Simulation summary

diamond cubic Si in Fd-3m, interstitial F next to interstitial O, net spin 1 μB at charge 0 and 0 μB at charge -1, in a metastable form at charge -1 / HISS (remark: one charge is never the lowest (negative U); one charge would lose its carrier to a band; such barriers missed their lab check, and real ones can be far lower) / classical capture barrier from the configuration-coordinate curves (electron capture at charge 0) 0.12 eV / Marcus capture barrier (electron capture at charge 0) 0.11 eV
the aqueous cleavage of the Si-N bond of Si(NHSiH3)(NH2)2-NHSiH3 (a cluster model of silicon nitride) by H3PO4 with H3O⁺, 3 further explicit waters, etchant at 1 mol/L, its parts already together, associative path / ωB97M-V/SMD//B3LYP-D4 (remark: this method missed its lab check; probably overstates the barrier, as another protonated group would leave first; ωB97M-V's Si-N barriers are far below those from measured etch rates) / Gibbs energy barrier at 25 °C (largest rise from the reactants or any minimum reached first) 37.8 kJ/mol / log10 of the Eyring rate per bond in s⁻¹ (25 °C, 1 mol/L of preassociated etchant) 6.2
Si2Cl6* → 2 SiCl3* step on the Si-terminated Mo3Si(110) surface at a precoverage of 3.0 PF3 per nm², simulation cell of 1.35 nm² in the surface plane / harmonic transition-state theory on optB88-vdW//rev-vdW-DF2 (remark: the same calculation in rev-vdW-DF2 missed its lab check on clean surfaces' barriers; the layer rearranges into a higher form than its reference, and a lower one may exist; only an estimate, as no saddle converged; may be too fast, as any rise to the separated fragments isn't counted) / log10 of the forward rate constant in s⁻¹ (200 °C) 5.5 / log10 of the forward rate constant in s⁻¹ (300 °C) 6.7 / log10 of the forward rate constant in s⁻¹ (400 °C) 7.5
gaseous Mo(EtCp)(CO), name: carbonyl(ethylcyclopentadienyl)molybdenum / PBE0-D3(BJ)//ωB97X-D3(BJ) (remark: a ground state's spin is unsure) / adiabatic electron affinity 0.76 eV
bcc Fe in Im-3m, Re on Fe's site / RPBE (remark: this method missed its lab check) / isotropic principal value of the elastic dipole (positive if it expands the crystal) 6.2 eV
interstitial O near the interface of Al2O3 on Si(001), 0.5 Å into the amorphous Al2O3 from interface 2, the lower (001) face of Si against Al2O3, bonded to 2 Si at charge 0, bonded to 3 Al at charge -2 / HISS (remark: one site in one model; includes a wider rearrangement of the stack; the defect moves or rebonds away from this site; not converged with the cell's size; its depth differs with its charge; the same calculation in HSE06 missed its lab check) / transition level above valence band of Si (0/-2) 0.84 eV
A-La2O3, point defect Ni_La, charge 0, spin 3/2, about C3v symmetry, nucleus: Ni with 4 O at 1.86 to 1.94 Å, part of the defect and with the most spin / r²SCAN on HSE06 geometries / net spin on the atom (in its Voronoi cell) 1.960 electrons
SiH2(SiH3)-H + H2O2 + HF reaction in water oxidizing the Si-H bond (silicon cluster model), 3 additional explicit water molecules, 1 M preassociated etchant, stepwise oxidation / DLPNO-CCSD(T)/CBS//B3LYP-D4 plus ωB97M-V/SMD solvation (remark: this method missed its lab check; the change with temperature is unreliable) / log10 of the Eyring rate per bond in s⁻¹ (80 °C, 1 mol/L of preassociated etchant) -10.2